DFT results

PBEsol predicts that H diffusion in bulk fcc Cu (remark: the same calculation in r2SCAN missed its lab check) has a H interstitial migration energy barrier of 0.40 eV.